Computed values

Compound	Space group	Method	Magnetic moment [μ_B/atom]
SrCl4	P-1	DFT-r2SCAN	0.00